Computed values

With r²SCAN+rVV10, we obtain for CaPdGa2Ge (I4mm) (remark: doubtful: it includes the strain energy of another functional's geometry) a formation enthalpy of -0.64 eV atom⁻¹.

Calculations on RbCd2BO3Cl2 (R32) with DD-r²SCANH yield a computed VBM–CBM gap of 6.62 eV.